DFT results

formula, symmetry, case, functional, remark, "IP (G0W0, most stable surface) [eV]", E_vac − E_CBM (G_0W_0) [eV]
strontium beryllium oxide (Sr3BeO4), #167, (0001)-oriented surface, band alignment in G0W0 (on r²SCAN's bands), about 1.4 eV less on a face of like energy, 5.65, -0.02